| Crystal | Symmetry | Method | Result |
|---|---|---|---|
| GdNb2O6 | P-1, triclinic | r2SCAN shifted to the HSE06 gap | RI at 589 nm (3° from the c axis) 1.35; refractive index at 589 nm in a direction 36° from the a axis 1.60; refractive index for 589 nm light polarised at an angle of 51° to the b-axis 2.06 |
| Mg8RuSn2 | Immm | r²SCAN | universal anisotropy factor A_U 2.0 |
| BaLa2Ru | Pmmn, orthorhombic | r²SCAN | NN La–Ru separation 2.63 Å; NN Ba–La separation 4.10 Å |
| Ti4Co2Pt3 | P-3m1, trigonal | r2SCAN with spin–orbit coupling | cobalt orbital moment m_orb for the [−0.04 −0.09 1] spin direction 0.044 Bohr magnetons; cobalt orbital moment m_orb for the [0.50 1 0.02] spin direction 0.043 Bohr magnetons |